First-principles data

crystal; space group; system; functional; remark; result
ZrTi3O8; Cmmm; +3% shear strain between [100] and [010]; LDA; -; "directionally averaged hole effective mass (harmonic mean) 2.786 mₑ; energy difference ΔE with respect to the unstrained lattice 1.242 meV/atom; τ 1.218 GPa"
RbBe2BO3F2; R32; on the lattice of KBe2BO3F2; r²SCAN+D3(BJ); doubtful; directionally averaged hole effective mass (harmonic mean) 2.583 mₑ
lithium gallium oxide (LiGaO2); P4/mmm; -; PBEsol+D3(BJ); -; directionally averaged hole effective mass (harmonic mean) 1.169 mₑ
SnSSe; C2/m; +1% axial strain in the [010] direction; PBEsol+D3(BJ); doubtful: the k-points may have missed a band edge, or a crossing of bands; directionally averaged hole effective mass (harmonic mean) 0.629 mₑ
monoclinic NaOH; P21/m; -; PBE; doubtful; directionally averaged hole effective mass (harmonic mean) 1.354 mₑ
Sr2TiSnO6 (strontium titanium tin oxide); I4/m; -; rev-vdW-DF2; doubtful; directionally averaged hole effective mass (harmonic mean) 1.784 mₑ
half-Heusler ThPtSn; -; -; r2SCAN; -; directionally averaged hole effective mass (harmonic mean) 0.175 mₑ
NaZnHBr2; Pmmm; under an applied pressure of 10 GPa; PBEsol; -; directionally averaged hole effective mass (harmonic mean) 0.689 mₑ
YZnGaO4 (yttrium zinc gallium oxide); R3m; +1.6% isotropic strain within the (10-10) plane; PBEsol; doubtful; directionally averaged hole effective mass (harmonic mean) 1.629 mₑ
ScInO3 (scandium indium oxide); R3c; -; mBJ; doubtful; directionally averaged hole effective mass (harmonic mean) 2.708 mₑ
Rb3Ca2Cl7 (rubidium calcium chloride); I4/mmm; -2% isotropic strain within the (110) plane; PBEsol; -; "directionally averaged hole effective mass (harmonic mean) 2.063 mₑ; energy difference ΔE with respect to the unstrained lattice 3.191 meV/atom; mean in-plane stress σ_∥ (positive = tensile) -0.761 GPa"
BaCaTi2O6; Amm2; -0.5% biaxial strain in the (001) plane; PBE; -; "directionally averaged hole effective mass (harmonic mean) 1.309 mₑ; energy difference ΔE with respect to the unstrained lattice 0.765 meV/atom; mean in-plane stress σ_∥ (positive = tensile) -1.654 GPa"
pyrargyrite (Ag3SbS3); R3c; at 0.5 GPa; PBE; -; directionally averaged hole effective mass (harmonic mean) 0.527 mₑ
Ag2SiTe3; Cc; -; PBEsol; doubtful: the gap is so narrow that the bands may be inverted; directionally averaged hole effective mass (harmonic mean) 0.238 mₑ
Hf2SnSiO8; I-4m2; -; PBE; -; directionally averaged hole effective mass (harmonic mean) 3.723 mₑ
PbSnO2; Cmc21; at 1.5 GPa; rVV10; doubtful; directionally averaged hole effective mass (harmonic mean) 1.793 mₑ
chalcostibite copper antimony disulphide; -; (001) plane strained biaxially by +1.6%, remaining dimensions unchanged; PBE+D3(BJ); -; directionally averaged hole effective mass (harmonic mean) 3.374 mₑ
CsBSe3; P21/c; -2% axial strain in the [010] direction; PBEsol; doubtful; directionally averaged hole effective mass (harmonic mean) 1.000 mₑ
ScHf2TaO8 (scandium hafnium tantalum oxide); I-4; (001) plane strained biaxially by +3%, remaining dimensions unchanged; rSCAN; doubtful; directionally averaged hole effective mass (harmonic mean) 1.793 mₑ
yttrium orthotantalate (YTaO4); I-4m2; -; PBE; -; directionally averaged hole effective mass (harmonic mean) 2.782 mₑ
KLi2BN2; I4/mmm; -; WC; -; directionally averaged hole effective mass (harmonic mean) 1.200 mₑ
gallium(II) telluride (GaTe); -; freestanding sheet, both in-plane lattice constants changed by +1.5%; WC; -; directionally averaged hole effective mass (harmonic mean) 1.492 mₑ
ScGe2SbTe5; P3m1; -1% axial strain in the [11-20] direction; PBE+D2; -; directionally averaged hole effective mass (harmonic mean) 0.118 mₑ
Hg3AsSe4I; P63mc; at 1.5 GPa; PBEsol; -; directionally averaged hole effective mass (harmonic mean) 0.953 mₑ